Calculated properties

SiC [F$\bar{4}$3m], compressed along the [110] axis, cell otherwise free to relax by HSE06 on r²SCAN geometries (remark: not checked against measurements; in r2SCAN an instability sets in before the peak) => theoretical compressive strength estimated at the r2SCAN peak-stress strain 147.0 GPa